At the HSE06 level, Os on Si's site in alpha-quartz SiO2 [P3221] (charge +2, spin 1, about C2 symmetry, nucleus: Os with 4 O at 1.77 to 1.78 Å, part of the defect and with the most spin) (remark: transition-metal guests' couplings missed their lab check; the ground state is unsure; much of the isotropic part may be the PAW potential's error; the PAW potential made test molecules' isotropic parts too large; the orbital term is left out, and may be large; the isotropic part lacks core polarization; in a test radical the isotropic part was over 25% off the all-electron value) shows an isotropic ¹⁸⁹Os hyperfine coupling a of -316 MHz. At the r2SCAN+rVV10//rev-vdW-DF2 level, the reaction Ru(chd)* → Ru(cyclo[CH2CHCHCHCHCH])* + H* on Al/Ru-terminated RuAl(110) (chd: 1,3-cyclohexadiene) (remark: this method puts whole depositions too far uphill; an adsorbate's ring lies on the surface, and has nearly left its metal; the slab's lower magnetic state isn't used) shows a reaction energy (each species adsorbed separately) of -0.76 eV. At the ωB97M-V/SMD//B3LYP-D4 level, Ge cluster model Ge(GeH3)(OH)F-GeH3 undergoing Ge-Ge oxidation by peroxyacetic acid in water (explicit solvation by 3 extra waters, 1 molar etchant, oxidation in more than one elementary step) (remark: this method missed its lab check; B3LYP-D4 and ωB97M-V disagree, so the saddle may be misplaced; probably too high, as this functional overestimates saddles with a long O-O bond; ωB97M-V's barriers for Ge and SiGe are far above those from measured etch rates) shows a Gibbs energy barrier at 25 °C (largest rise from the reactants or any minimum reached first) of 105.5 kJ/mol, a log10 of the Eyring rate per bond in s⁻¹ (25 °C, 1 mol/L of etchant) of -5.7 and a log10 of the second-order Eyring rate constant per bond in L mol⁻¹ s⁻¹ (25 °C, dilute limit) of -5.7. According to B2GP-PLYP-D3(BJ)//ωB97X-D3(BJ), gaseous SbMe2(NEtMe) (name: (ethylmethylamido)dimethylantimony) (remark: not checked against measurements) has a vertical ionization energy of 7.74 eV and an adiabatic ionization energy of 7.14 eV. According to PBEsol on rescaled r2SCAN geometries, a freestanding [0001]-oriented nanowire, 0.43 nm in diameter, of tungsten carbide (WC) [P-6m2] (4 atoms per unit cell, composition W2C2, T = 300 K, transport along the wire axis) (remark: not checked against measurements; partly reconstructed from the ideal cut; a lower magnetic state may have been missed; another spin state competes) has a ballistic conductance (Fermi level shifted by -0.2 eV) of 4.17 G₀, a ballistic conductance (Fermi level shifted by -0.1 eV) of 3.26 G₀, a ballistic conductance (Fermi level shifted by +0.1 eV) of 3.81 G₀ and a ballistic conductance (Fermi level shifted by +0.2 eV) of 3.09 G₀. At the r2SCAN ΔSCF on r2SCAN+rVV10 geometries level, a surface Zn atom (bonded to O and 2 F, and to F of the adsorbate; 0.8 Å below the adsorbate-free surface's top heavy atom) beside reacted F2 (split into 2 × F (on Zn)) on fluorinated w-ZnO(10-10), 11.9 F nm⁻² (adsorbate coverage of 0.75 per nm²) (remark: its lab check passed, but had no case like this; the surface is metastable, as it has a lower form; other products may be lower) shows a core-level Zn 2p3/2 binding-energy shift (relative to the substrate's own line) of 0.44 eV, an initial-state part of the Zn 2p3/2 shift (relative to the substrate's own line) of -0.53 eV and a final-state (screening) part of the Zn 2p3/2 shift (relative to the substrate's own line) of 0.97 eV. According to rev-vdW-DF2, atomic O on the Co/Si-terminated CoSi2(110) surface (the most weakly bound atom of an adsorbed layer of 9.9 O atoms/nm² (8 per cell), with the others left on the surface, most stable site) has a vibrational frequency of O in the fixed host (lowest of three modes) of 214 cm⁻¹, a vibrational frequency of O in the fixed host (middle of three modes) of 610 cm⁻¹ and a vibrational frequency of O in the fixed host (highest of three modes) of 623 cm⁻¹. According to HSE06, an interstitial Ru atom in alpha-alumina [R-3c] (charge +1, spin 1/2, about Ci symmetry, nucleus: Al with 6 O at 1.84 to 2.05 Å, 2.84 Å from the atom with the most spin, mean of 2 alike) has a quadrupole coupling eQVzz/h of ²⁷Al of -1.95 MHz, a field-gradient asymmetry η of 0.66, a net spin on the atom (in its Voronoi cell) of -0.001 electrons and a net p spin on the atom (in its PAW sphere) of -0.001 electrons. According to ωB97M-V/C-PCM//B3LYP-D4, the aqueous oxidation of the Si-P bond of SiH2(OH)-PH2 (a cluster model of phosphorus-doped silicon) by H2O2 (3 further explicit waters, etchant at 1 mol/L, a second alternative to the lowest path found, multistep oxidation) (remark: this method missed its lab check; probably too high, as this functional overestimates saddles with a long O-O bond) has a Gibbs energy barrier at 25 °C (largest rise from the reactants or any minimum reached first) of 122.6 kJ/mol. At the RPBE//rev-vdW-DF2 level, the step MoCl4* + Si* -> MoCl3* + SiCl* over Mo/Si-terminated tetragonal-phase MoSi2(110) (remark: this method puts whole depositions too far uphill) shows a reaction energy (each species adsorbed separately) of 0.39 eV. According to r2SCAN ΔSCF, an O atom (of a hydroxyl; neighbours Zn at 1.93 Å (which has 5 O), In at 2.08 Å (6 O); H at 0.996 Å; 1.0 Å from the defect) at interstitial H (charge +1; as a hydroxyl; nearest metals In at 2.6 Å, In at 2.6 Å, Zn at 2.7 Å, In at 2.8 Å and In at 3.3 Å) in amorphous indium gallium zinc oxide with an atomic ratio of In:Ga:Zn = 10:1:1 (remark: a learned potential made the glass; without the cell's charged background, about 0.2 eV higher per unit of positive charge) has a core-level O 1s binding-energy shift (relative to its element's mean in the defect-free film) of 0.90 eV. At the HSE06-D3(BJ)//r2SCAN+rVV10 level, the reaction Ga(acac)2* + F* + Hacac(g) → Ga(acac)3* + HF(g) at a top Ga atom (originally bonded to 6 F) on GaF3(01-12) (6-fold coordinated site) (surface unit cell of 2.01 nm²) (remark: not checked against measurements; a state may be metastable) shows a reaction energy of the ligand's uptake of 1.10 eV. At the r²SCAN level, diffusion of Ca-site Ni via Ca vacancies in calcium fluoride (CaF2) [Fm-3m] (path: the lowest for long-range travel, charge -2) (remark: a rival form or path lies close; the supercell may bias an open shell's anisotropy; not checked against measurements) shows a lowest principal value of the saddle's elastic dipole less the ground state's orientation average (positive if it expands the crystal) of -3.2 eV, a middle principal value of the saddle's elastic dipole less the ground state's orientation average (positive if it expands the crystal) of 7.3 eV and a highest principal value of the saddle's elastic dipole less the ground state's orientation average (positive if it expands the crystal) of 13.8 eV. According to r2SCAN molecular dynamics, the recoil ejection of CuN from the surface of N/Cu(111) at a coverage of 4.6 atoms/nm² (recoil of 8.228 eV along the outward normal given to the entire CuN group with the ligands it shares with neighbours, 8 Cu–Cu, 1 Cu–N and 3 N–Cu surface bonds, Cu 0.27 Å beneath the top atom, cell area 0.66 nm², 0 K, one trajectory) has a gain in potential energy (at 12.98 fs) of 0.88 eV, a gain in potential energy (at 25.29 fs) of 2.04 eV, a gain in potential energy (at 40.85 fs) of 2.91 eV, a gain in potential energy (at 61.94 fs) of 4.43 eV, a gain in potential energy (at 87.2 fs) of 5.86 eV and a gain in potential energy (at 118.08 fs) of 6.15 eV. According to r2SCAN+rVV10//rev-vdW-DF2, cyclo[CH(O)CHCHCHCHCH]* on Rh(100) (remark: the same calculation in rev-vdW-DF2 missed its lab check) has a formation energy (against H2O(g), CH4(g) and H2(g)) of 5.33 eV. At the HSE06 level, a vacancy–F defect pair (Va_Ge–F_i) in germanium (Ge) (at the measured lattice, charge -1, spin 1, about Cs symmetry, nucleus: Ge with 4 Ge at 2.45 to 2.53 Å, 4.39 Å from the atom with the most spin, mean of 2 alike) (remark: the ground state is unsure; probably depends on the cell's size) shows a net spin on the atom (in its Voronoi cell) of 0.057 electrons, a net s spin on the atom (in its PAW sphere) of 0.009 electrons, a net p spin on the atom (in its PAW sphere) of 0.021 electrons and a net d spin on the atom (in its PAW sphere) of 0.001 electrons.